DFT results

| Formula | Space group | System | Theory | Remark | Result |
|---|---|---|---|---|---|
| VPtNi2Si4 | Pm | - | GGA-PBEsol | - | density of states within about 0.2 eV of the Fermi level 0.546 states/eV per atom; spin polarisation near the Fermi level -2.23 %; largest spin moment on one atom 0.510 μB |
| NbHfSi4 | Amm2 | - | PET-OMat-S (machine-learned potential) | - | bulk modulus 140 GPa |
| ZnMg3O4 | P-43m | -1.5% biaxial strain parallel to (001), zero out-of-plane strain | GGA-PBE | without LO-TO splitting | top optical phonon 540 cm-1 |
| GeSi2N4 | R3m | biaxially strained by +1.2% in the (11-20) plane | DFT-LDA | - | energy relative to the unstrained cell 5.317 meV/atom; mean in-plane stress, positive in tension 8.287 GPa |